First-principles data

Compound	Case	Method	Remark	Result
surface-hydroxylated anatase TiO₂(001) (4.7 OH_t/nm²)	surface Ti atom (bonded to 6 O; 1.6 Å below the adsorbate-free surface's top heavy atom) beside intact adsorbed HfCl4, coverage 0.78 per nm²	r2SCAN ΔSCF on r2SCAN+rVV10 geometries	its lab check passed, but had no case like this; the real surface's full reconstruction is left out; its calibration, in a metal, may not carry over; less sure, as electrons probably drifted into a level that the hole pulls down; less sure for a transition metal in a compound	binding energy Eb of the titanium 2p3/2 level with respect to the vacuum level of the surface without adsorbates (calibrated to one measured line) 463.70 eV
Ge(100)-(2×1), with one H on each dimer atom	Ti atom (in C6H18N3Ti; bonded to 3 N, and to Ge of the surface) of the adsorbed product of the step Ge-H* + Ti(NMe2)4 → Ge-Ti(NMe2)3* + HNMe2, coverage 0.78 per nm²	HSE06 ΔSCF on r2SCAN+rVV10 geometries	its lab check passed, but had no case like this; its calibration, in a metal, may not carry over; the product may have lower forms; less sure, as electrons probably drifted into a level that the hole pulls down; less sure for a transition metal in a compound	binding energy Eb of the titanium 2p3/2 level with respect to the vacuum level of the surface without adsorbates (calibrated to one measured line) 460.01 eV
pristine TiN(100)	surface Ti atom (bonded to 5 N, and to Cl of the adsorbate; 0.1 Å above the adsorbate-free surface's top heavy atom) beside the adsorbed product of the step ZrCl4 → ZrCl3* + Cl*, coverage 0.86 per nm²	r2SCAN ΔSCF on r2SCAN+rVV10 geometries	its lab check passed, but had no case like this; its calibration, in a metal, may not carry over; the product may have lower forms	Ti 2p3/2 binding energy (referenced to the Fermi level, calibrated to one measured line) 455.28 eV
W(110) slab with a p(2×1) array of O adatoms in threefold-coordinated hollows (½ monolayer)	Ti atom (in Cl3Ti; bonded to 3 Cl, and to 2 O of the surface) of the adsorbed product of the step TiCl4 → TiCl3* + Cl*, coverage 0.88 per nm²	PBEsol ΔSCF on r2SCAN+rVV10 geometries	its lab check passed, but had no case like this; its calibration, in a metal, may not carry over; the product may have lower forms; less sure for a transition metal in a compound	Ti 2p3/2 binding energy (referenced to the Fermi level, calibrated to one measured line) 455.43 eV
bare Ti(0001)	surface Ti atom (bonded to 9 Ti, and to 3 C, O and Mo of the adsorbate; 0.1 Å above the adsorbate-free surface's top heavy atom) beside reacted Mo(CO)6 (split into C4MoO4 (on Ti), C (on Ti), O (on Ti) and CO (on Ti)), coverage 0.84 per nm²	r2SCAN ΔSCF on r2SCAN+rVV10 geometries	its lab check passed, but had no case like this; other products may be lower	Ti 2p3/2 binding energy (referenced to the Fermi level, calibrated to one measured line) 454.01 eV; Ti 2p3/2 chemical shift referenced to the substrate's own Ti 2p3/2 line 0.29 eV; initial-state term of ΔEB(Ti 2p3/2) relative to the substrate line 0.02 eV; Ti 2p3/2 XPS shift due to final-state effects, measured from the substrate's own peak 0.27 eV
bare Co(0001)	Ti atom (in Cl2Ti; bonded to 2 Cl, and to 4 Co of the surface) of the adsorbed product of the step TiCl3* → TiCl2* + Cl* (earlier: TiCl4 dissociates at its bond to Cl), coverage 1.19 per nm²	PBEsol ΔSCF on r2SCAN+rVV10 geometries	its lab check passed, but had no case like this; its calibration, in a metal, may not carry over; the product may have lower forms; about the mean of a spin-split line; less sure for a transition metal in a compound	Ti 2p3/2 binding energy (referenced to the Fermi level, calibrated to one measured line) 454.25 eV
bare C54-TiSi2(001)	surface Ti atom (bonded to H and 8 Si; level with the adsorbate-free surface's top heavy atom) beside intact adsorbed SiH3Cl, coverage 0.64 per nm²	r2SCAN ΔSCF on r2SCAN+rVV10 geometries	its lab check passed, but had no case like this; the thin slab distorts; the surface is metastable, as it has a lower form; its calibration, in a metal, may not carry over; at best metastable, as a reacted form is lower	Ti 2p3/2 binding energy (referenced to the Fermi level, calibrated to one measured line) 453.94 eV